At the rev-vdW-DF2 level, adsorbed HN(CH3)2 on Pt(111) (remark: this method missed its lab check on binding energies) shows a harmonic Gibbs free energy of adsorption at 10 Pa and 200 °C of -0.18 eV, a harmonic Gibbs free energy of adsorption at 10 Pa and 300 °C of 0.08 eV and a harmonic Gibbs free energy of adsorption at 10 Pa and 400 °C of 0.33 eV.
According to r2SCAN ΔSCF on r2SCAN+rVV10 geometries, a C atom (bonded to O, and to Ga of the surface) of intact adsorbed CO on bare GaAs(110) surface (adsorbed at a surface density of 0.74 × 10¹⁴ per cm²) (remark: not checked against measurements) has a C 1s binding-energy shift excluding final-state relaxation, relative to C bound to O in gaseous CO of 1.56 eV.
At the binary-encounter-Bethe (BEB) theory on G0W0 levels//ωB97X-D3(BJ) level, gaseous IrH(CO)3 (name: tricarbonylhydridoiridium) (remark: not checked against measurements) shows an electron-impact total ionization cross section (TICS) at 10 eV of 0.348 Å², an electron-impact total ionization cross section (TICS) at 12 eV of 1.28 Å², an electron-impact total ionization cross section (TICS) at 15 eV of 2.81 Å², an electron-impact total ionization cross section (TICS) at 20 eV of 5.70 Å², an electron-impact total ionization cross section (TICS) at 30 eV of 10.5 Å² and an electron-impact total ionization cross section (TICS) at 50 eV of 14.7 Å².
According to HSE, sulfur at a substitutional site in diamond (C) (charge +1, spin 1/2, about C3v symmetry, nucleus: S with 4 C at 1.69 to 1.82 Å, part of the defect and with the most spin) (remark: the isotropic part lacks core polarization) has a ³³S A-tensor eigenvalue with the smallest absolute value of 28.8 MHz, a principal component of A(³³S) with the second-largest magnitude of 28.8 MHz and a largest-magnitude principal component of A(³³S) of 131 MHz.